Simulation summary

1. GdCu3O3 (P2/c, #13): r2SCAN+rVV10 crystallographic density Dx 6.59 g cm⁻³, formation energy with respect to competing phases 62 meV per atom, cohesive energy per atom 5.24 eV atom⁻¹